First-principles data

Q: What does RPBE on r2SCAN+rVV10 geometries give for a shorted capacitor of wurtzite Ga0.67Sc0.33N (0001) between Ru-ended RuAl(001) electrodes (8 cation planes thick, ordered alloy with zigzag chains of the rarer cation, CsCl-type RuAl strained to fit the film, single domain) (remark: not checked against measurements; an interface reacted)?
A: The E_⊥ in the film (normal to the film plane, negative if opposing P) is -2.9 MV/cm.

Task: estimate the r2SCAN+rVV10 result for a short-circuited Mo(110)/Hf0.5Zr0.5O2(001)/Mo(110) capacitor with a polar Pca2_1 film (8 cation planes thick, ordered alloy, bcc Mo strained to fit the film, abrupt single-domain model, polarization counted from cubic fluorite, with Zn in place of all the outermost cations and 1 O removed for each outermost cation at its top interface, polarized toward the top interface) (remark: not checked against measurements; the film became distorted at an interface).
Answer: E_⊥ in the film (normal to the film plane, negative if opposing P) 0.3 MV/cm

Q: What does LDA on r2SCAN+rVV10 geometries give for a short-circuited TaN(111)/Al0.86B0.14N(0001)/TaN(111) capacitor with a wurtzite film and Ta-terminated electrodes (rock-salt TaN contacts strained to fit a film 8 cation layers thick, ordered alloy with the less common cation in zigzag chains, single polarization domain) (remark: not checked against measurements; an interface reacted)?
A: The E_⊥ in the film (normal to the film plane, negative if opposing P) is 0.4 MV/cm.

Q: What does LDA on r2SCAN+rVV10 geometries give for a wurtzite Al0.86Sc0.14N(0001) capacitor with N-terminated MoN(0001) electrodes under short-circuit boundary conditions (8 cation layers thick, ordered alloy with zigzag minority-cation chains, NiAs-type MoN strained to match the film, abrupt interfaces, single domain) (remark: not checked against measurements; an electrode reconstructed; sensitive to spin)?
A: The E_⊥ in the film (normal to the film plane, negative if opposing P) is 3.8 MV/cm.